Compound; Space group; Theory; Volume [Å³/atom]
In3BP3Sb; Amm2; r²SCAN; 23.8
ordered Si0.5Ge0.5; P-6m2; OFR2; 21.1